Calculated properties

r2SCAN run on (110)-oriented tungsten with 10.6 × 10¹⁴ chlorine atoms/cm² added to its bare surface, recoil ejection of WCl from the surface, kick along the outward normal to the group WCl as a whole, which has 10 W-W bonds to the surface and whose W lies 2.38 Å below the highest atom, 0.85 nm² cell at 0 K (remark: this method missed its lab check on differences between elements' cohesive energies) finished: frozen-atom removal energy (to take neutral WCl far away with every atom frozen) = 8.42 eV
r2SCAN+rVV10 on r2SCAN geometries run on fluorinated monoclinic HfO2(-111), with 18.3 F per nm², recoil ejection of HfF from the surface, kick along the outward normal to the group HfF as a whole with ligands that it shared with its neighbours, which has 4 Hf-O, 3 Hf-F and 1 F-Hf bonds to the surface and whose Hf lies 2.72 Å below the highest atom, 1.31 nm² cell at 0 K (remark: not checked against measurements) finished: frozen-atom removal energy (to take neutral HfF far away with every atom frozen) = 20.20 eV
PBEsol on r2SCAN geometries run on p(2×2)-reconstructed Si(100) slab (initially adsorbate-free, tilted dimers) with Br added at a surface density of 3.4 nm⁻², recoil ejection of SiBr from the surface, kick along the outward normal to the group SiBr as a whole, which has 3 Si-Si bonds to the surface and whose Si lies 2.08 Å below the highest atom, 1.18 nm² cell at 0 K (remark: the same calculation in r2SCAN missed its lab check on differences between elements' cohesive energies) finished: frozen-atom removal energy (to take neutral SiBr far away with every atom frozen) = 6.00 eV
PBEsol on r2SCAN geometries run on initially bare GaAs(110), then modified (added Cl: 1.5 per nm²), recoil ejection of Cl from the surface, kick along the outward normal to the Cl atom, which has 1 Cl-Ga bond to the surface and is outermost, 1.35 nm² cell at 0 K (remark: not checked against measurements) finished: frozen-atom removal energy (to take neutral Cl far away with every atom frozen) = 4.26 eV
r2SCAN run on GaN (0001) bearing three Cl atoms for each four Ga atoms of the top layer, recoil ejection of N from the surface, kick along the outward normal to the N atom, which has 4 N-Ga bonds to the surface and lies 2.76 Å below the highest atom, 1.05 nm² cell at 0 K (remark: not checked against measurements) finished: frozen-atom removal energy (to take neutral N far away with every atom frozen) = 8.67 eV
PBEsol on r2SCAN geometries run on bare hexagonal La2O3(0001), recoil ejection of O from the surface, kick along the outward normal to the O atom, which has 3 O-La bonds to the surface and is outermost, 1.20 nm² cell at 0 K (remark: not checked against measurements; may be of another electronic state than r2SCAN's) finished: frozen-atom removal energy (to take neutral O far away with every atom frozen) = 10.26 eV
PBEsol on r2SCAN geometries run on clean Ta(100) surface, recoil ejection of Ta from the surface, kick along the outward normal to the Ta atom, which has 9 Ta-Ta bonds to the surface and is outermost, 0.87 nm² cell at 0 K (remark: the same calculation in r2SCAN missed its lab check on differences between elements' cohesive energies) finished: frozen-atom removal energy (to take neutral Ta far away with every atom frozen) = 9.96 eV
RPBE on r2SCAN geometries run on H/Si0.5Ge0.5(100)-(2×1) (1 H per dimer atom) + HCl (4.9 nm⁻²), recoil ejection of SiHCl2 from the surface, kick along the outward normal to the group SiHCl2 as a whole, which has 1 Si-Ge bond to the surface and whose Si lies 2.42 Å below the highest atom, 1.22 nm² cell at 0 K (remark: not checked against measurements) finished: frozen-atom removal energy (to take neutral SiHCl2 far away with every atom frozen) = 1.61 eV
r2SCAN run on fluorinated bixbyite In2O3(111), with 10.1 F per nm², recoil ejection of O from the surface, kick along the outward normal to the O atom, which has 3 O-In bonds to the surface and lies 1.27 Å below the highest atom, 1.78 nm² cell at 0 K (remark: not checked against measurements) finished: frozen-atom removal energy (to take neutral O far away with every atom frozen) = 6.49 eV
r2SCAN+rVV10 on r2SCAN geometries run on bare MgO(100) surface, recoil ejection of Mg from the surface, kick 25° from the outward normal at a random open azimuth to the Mg atom, which has 5 Mg-O bonds to the surface and lies 0.04 Å below the highest atom, 1.41 nm² cell at 0 K (remark: not checked against measurements) finished: frozen-atom removal energy (to take neutral Mg far away with every atom frozen) = 11.31 eV
PBEsol on r2SCAN geometries run on initially bare α-Al2O3(0001), then modified (O replaced by 2 F: 7.3 per nm²), recoil ejection of AlF from the surface, kick along the outward normal to the group AlF as a whole with ligands that it shared with its neighbours, which has 2 Al-O, 3 Al-F and 1 F-Al bonds to the surface and whose Al lies 1.30 Å below the highest atom, 1.37 nm² cell at 0 K (remark: not checked against measurements) finished: frozen-atom removal energy (to take neutral AlF far away with every atom frozen) = 12.85 eV
r2SCAN run on monolayer of MoS2 with S replaced by Cl at 8.6 per nm², recoil ejection of MoCl from the surface, kick along the outward normal to the group MoCl as a whole with ligands that it shared with its neighbours, which has 3 Mo-S, 2 Mo-Cl and 2 Cl-Mo bonds to the surface and whose Mo lies 1.97 Å below the highest atom, 1.40 nm² cell at 0 K (remark: not checked against measurements) finished: frozen-atom removal energy (to take neutral MoCl far away with every atom frozen) = 8.96 eV
r2SCAN run on (111)-oriented aluminum with 10.9 × 10¹⁴ chlorine atoms/cm² added to its bare surface, recoil ejection of Cl from the surface, kick along the outward normal to the Cl atom, which has 1 Cl-Al bond to the surface and is outermost, 0.83 nm² cell at 0 K (remark: this method missed its lab check on differences between elements' cohesive energies) finished: frozen-atom removal energy (to take neutral Cl far away with every atom frozen) = 4.99 eV